DFT results

Formula & Case & Method & Remark & Formation energy from the neutral site as built (charge 0) [eV] & Formation energy from the neutral site as built (charge -1) [eV] \\
\hline
regular Si atom (as a self-trapping site) near the interface of amorphous HfO2 on amorphous SiO2 & 2.9 Å into the amorphous SiO2 from interface 1, at a site bonded to 4 O, Fermi level at the VBM of amorphous HfO2 & HSE & one site in one model; not checked against measurements & 0.00 & 6.28 \\